Formula & Symmetry & Theory & Result \\
\hline
NbBeZnB2 & I-4m2 & r2SCAN meta-GGA & formation energy from the elements -0.22 eV per atom \\
Cd2AsI & I-42d & r2SCAN+rVV10 & largest principal effective mass of holes 0.95 mₑ; splitting between the top two valence bands at the VBM 0.35 eV; smallest vertical gap to the next band up among states near the conduction band edge 1.60 eV; minimum splitting between the top two valence bands near the VBM 0.00 eV; max(⟨me*⟩, ⟨mh*⟩) 0.70 mₑ \\
La-Th compound La4Th & I4/mmm, #139 & r2SCAN meta-GGA & average volume per atom 36.0 Å³ per atom \\
In2Te3Se2 & Cmc21 & r2SCAN+rVV10 & electron effective mass for density of states calculations 0.36 mₑ; m*e along the lightest axis 0.28 mₑ; electron effective mass in the heaviest direction 0.69 mₑ; splitting between the lowest and next conduction bands at the conduction band minimum 0.44 eV; hole density-of-states effective mass 1.69 mₑ; smallest principal effective mass of holes 0.19 mₑ \\